Computed values

Q: What does SevenNet-0 (machine-learned potential) give for orthorhombic hafnium zirconium vanadium nitride HfZr2VN4 (Pmmm)?
A: The formation energy per atom is -1.48 eV atom⁻¹.

Task: estimate the r2SCAN result for SnGe2Si2 (Imm2).
Answer: formation energy per atom 0.09 eV atom⁻¹

Task: estimate the r²SCAN+SOC result for MgV4InN2 (P-6m2).
Answer: formation energy per atom -0.66 eV atom⁻¹

Task: estimate the r2SCAN result for rhombohedral titanium platinum lead silicide Ti2Pt2PbSi (R3m).
Answer: formation energy per atom -0.82 eV atom⁻¹

Q: What does r2SCAN give for orthorhombic cadmium phosphide CdP2 (Pna21)?
A: The formation energy per atom is -0.20 eV atom⁻¹.

Task: estimate the r2SCAN result for Lu3S2 (R-3m).
Answer: formation energy per atom -1.72 eV atom⁻¹

Q: What does PET-OMat-S (machine-learned potential) give for tetragonal zinc tungsten nitride Zn3WN4 (I-42m)?
A: The formation energy per atom is -0.31 eV atom⁻¹.

Task: estimate the r2SCAN result for orthorhombic francium palladium selenide FrPdSe2 (Cmcm).
Answer: formation energy per atom -0.63 eV atom⁻¹

Q: What does TPSS give for cubic Ta6AgSn intermetallic (Pm-3)?
A: The formation energy per atom is 0.13 eV atom⁻¹.

Task: estimate the PBEsol result for cubic KRbNaInF6 (F-43m).
Answer: formation energy per atom -2.75 eV atom⁻¹

Task: estimate the PET-MAD-S 1.6 (machine-learned potential) result for Ti2VMo2 (R-3m).
Answer: formation energy per atom -0.12 eV atom⁻¹

Q: What does HSE06 give for tetragonal Na2MgSiS4 (I-42m)?
A: The formation energy per atom is -1.20 eV atom⁻¹.